Simulation summary

formula  space group  system  theory  remark  result
Li3PS4  I-42m  -  r²SCAN  -  calculated band gap 3.28 eV
MgGaAlSe4  I-4  (110)-oriented surface  r²SCAN  -  surface energy 0.55 J/m^2
SrSc2O4  Cmcm  -  r²SCAN  -  cell volume per atom 12.6 Å^3/atom
AsTeSe  C2/m  -  HSE06  -  calculated band gap in the presence of spin-orbit coupling 0.22 eV
InAsS3  Cmc21  -  HSE06+D3  -  ΔE_f -0.41 eV atom⁻¹
Cu3NbTe2S2  Cmm2  -  HSE06+D3  -  calculated smallest direct band-gap energy E_g,dir 2.10 eV; calculated band gap in the presence of spin-orbit coupling 1.55 eV; D_calc 5.66 g/cm^3; ΔE vs. competing phases 110 meV/atom
Pt3Si  Pnma  (110)-oriented surface  r²SCAN  -  surface energy 1.62 J/m^2
Bi2Sb2Te3  R-3m  -  r2SCAN+rVV10  -  ΔE_f -0.10 eV atom⁻¹
Fe7Ga3  C2/m  (100) surface  r²SCAN  -  vacuum work function 4.10 eV
L12 lanthanum tristannide  Pm-3m  (111)-oriented surface  RPBE  -  O adsorption energy (RPBE) -0.079 eV
Ta8Sn  R-3  -  r²SCAN  -  elastic shear modulus 57 GPa; Young's modulus E 155 GPa
Hf4TaN4  I4/m  compare: mixture  RPBE against the same mixture relaxed again  -  E_RPBE(compound) − E_RPBE(competing-phase mixture) 56 meV/atom
HfZrZn2  Fm-3m  (110) surface  r²SCAN  on (110), with the saddle 0.75 eV below the gas  kinetic barrier to dissociative adsorption of H2O gas with the r2SCAN meta-GGA 0.00 eV
Mg2ZnP2  P3m1  (10-11) surface  r2SCAN+rVV10  -  surface energy 0.73 J/m^2
monoclinic lutetium nickelate  -  -  r2SCAN+U  -  compression modulus 201 GPa
BaPd2Au3  P6/mmm  -  r²SCAN  -  cell volume per atom 20.8 Å^3/atom
SrNi2Pt3  P6/mmm  -  r²SCAN  -  maximum on-site magnetic moment 0.54 μB; J_s 0.00 T; magnitude of the spin polarization at the Fermi level 0.00 %; energy advantage of parallel spin alignment over the best alternative arrangement -17 meV per magnetic atom
Ga16WTe8Se31  Cm  -  HSEsol  -  ΔE_f -0.43 eV atom⁻¹
Ga2SiSe  I-42d  -  HSE06  -  calculated smallest direct band-gap energy E_g,dir 1.91 eV; calculated band gap in the presence of spin-orbit coupling 1.69 eV
CaMn2F6  P-31m  -  r2SCAN+rVV10  -  D_calc 3.56 g/cm^3; ΔE vs. competing phases 47 meV/atom; cohesive energy E_c 4.93 eV atom⁻¹
Y3Ni4P4  Immm  -  r²SCAN  -  D_calc 6.12 g/cm^3; ΔE vs. competing phases 12 meV/atom; cohesive energy E_c 5.28 eV atom⁻¹; DOS at E_F 0.40 per eV per atom
CrIn31P32  Cmm2  -  r2SCAN+rVV10  -  maximum on-site magnetic moment 2.76 μB; J_s 0.02 T; energy advantage of parallel spin alignment over the best alternative arrangement 3 meV per magnetic atom
NaBaSn  Imm2  -  r2SCAN+rVV10  -  calculated smallest direct band-gap energy E_g,dir 0.30 eV; calculated band gap in the presence of spin-orbit coupling 0.00 eV
Ir3Ga5  P-4n2  -  r²SCAN  -  elastic shear modulus 79 GPa; Young's modulus E 206 GPa